- MgGa2SnN4 (I-42m), holes: r2SCAN+SOC highest power factor over relaxation time (300 K) 24 ×10¹⁰ W/(m K² s), highest power factor over relaxation time (600 K) 62 ×10¹⁰ W/(m K² s), highest power factor over relaxation time (900 K) 96 ×10¹⁰ W/(m K² s)
- Sc2Te3 (C2/m, no. 12), holes in the valence band: HSE06+SOC highest power factor over relaxation time (300 K) 3.6 ×10¹⁰ W/(m K² s), highest power factor over relaxation time (600 K) 9.8 ×10¹⁰ W/(m K² s), highest power factor over relaxation time (900 K) 17 ×10¹⁰ W/(m K² s)